Formula & Symmetry & Theory & Remark & Result \\
\hline
CoWN2 & P6_3mc, hexagonal & DFT-r2SCAN & not the ground state & lowest optical phonon at the zone centre (negative if imaginary) 35.09 cm⁻¹ \\
InGa5P5Sb & P3m1 & DFT (LDA) & - & volume 22.0 Å³ per atom \\